Calculations on Cr1 Na1 O4 Ti1 (P21/m, No. 11) with r²SCAN+rVV10 yield a cell volume per atom of 11.8 Å³/atom.